Computed values

According to DFT-PBEsol, Ruddlesden-Popper Ca3Ti2O7 (stress-free, space group Cmc21) (remark: not checked against measurements) has a lowest zone-center optical phonon (24-atom cell, no LO-TO splitting) of 105 cm-1 and a highest zone-center optical phonon (24-atom cell, no LO-TO splitting) of 787 cm-1.